Simulation summary

Within r²SCAN, a Be_{B} center in cubic BAs is found to have a Bader charge of the Be atom (defect charge -1) of 1.55 e.